With r²SCAN with HSE06 band edges, we obtain for Ca-site Ce (CeCa) in SrCa3Hf4O12 [Pm, monoclinic] (Wyckoff position 1b at (0.98, 0.5, 0.91), most favourable chemical potential limit for the defect) a formation energy (E_F = E_g/2) of -1.71 eV.
Calculations on the Na vacancy (VNa) in Na3NdSc2Te6 [C2/m, monoclinic] (2a (0, 0, 0), allowed μ_i giving the lowest defect ΔH_f) with r²SCAN+rVV10 with HSE06 band edges yield a formation energy (E_F = E_g/2) of 0.24 eV.
Calculations on Si-site Al (AlSi) in monoclinic ZnSiO3 pyroxene (in the growth limit that most favours this defect) with r²SCAN with HSE06 band edges (remark: further charges may be stable) yield a formation energy (E_F = E_g/2) of 0.88 eV.
With r²SCAN with HSE06 band edges, we obtain for Ge-site Sb (SbGe) in LiNbO3-type ZnGeO3 (in the growth limit that most favours this defect) a formation energy (E_F = E_g/2) of -0.74 eV.
Calculations on a Si antisite on the Se site (SiSe) in Ba2SiSe4 [P21/m, monoclinic] (Wyckoff site 2e at 0.59, 0.25, 0.36, growth conditions giving the lowest defect formation energy) with r²SCAN+rVV10 with HSE06 band edges yield a formation energy (E_F = E_g/2) of 2.92 eV.
With r²SCAN with HSE06 band edges, we obtain for S-site F (FS) in La3BeAlS7 [P63, hexagonal] (6c position, (x, y, z) = (0.11, 0.59, 0.28), growth chemical potentials minimizing the defect's E_form) (remark: further charges may be stable) a formation energy (E_F = E_g/2) of 0.14 eV.
With r²SCAN with HSE06 band edges, we obtain for the Ag vacancy (VAg) in AgCoO2 [P63/mmc, hexagonal] (2a (0, 0, 0), allowed μ_i giving the lowest defect ΔH_f) (remark: further charges may be stable) a formation energy (E_F = E_g/2) of 0.90 eV.
With r²SCAN with HSE06 band edges, we obtain for Bi-site Sn (SnBi) in Bi2S6O21 [P-1, triclinic] (2i, frac. coords. 0.33 0.41 0.72, growth conditions minimizing the defect's E_form) a formation energy (E_F = E_g/2) of 0.87 eV.